Calculated properties

Calculations on (100) cleavage with Ca replacing Cu atoms at the fracture plane in Cu (space group Fm-3m) (3.92 Ca atoms/nm² (1 per 4 primitive surface cells), charge-neutral supercell, cleaved between atomic layers 1.79 Å apart) with PBEsol on rescaled r²SCAN geometries (remark: not checked against measurements) yield a rigid ΔW_sep per Ca atom (doped minus pure crystal) of -1.07 eV, a peak cohesive stress in unrelaxed cleavage, approximated by the stress at r2SCAN's peak-stress opening of 19.0 GPa and a relative change in peak traction compared with the pure crystal, estimated at the r2SCAN peak opening of -23.8 %.